Computed values

When C_{i}-Zn_{Si} in Si (charge -1, spin 1/2, about C2v symmetry, nucleus: Si with 1 C at 1.80 Å and 3 Si at 2.33 to 2.46 Å, 1.8 Å from the atom with the most spin, mean of 2 alike) is calculated with DD-PBE0 on HSE06 geometries (remark: a lower, rearranged state exists; the isotropic part lacks core polarization), the isotropic hyperfine constant a(²⁹Si) is 25.1 MHz and the silicon-29 dipolar hyperfine coupling constant (A∥ − A_iso)/2 is -0.39 MHz.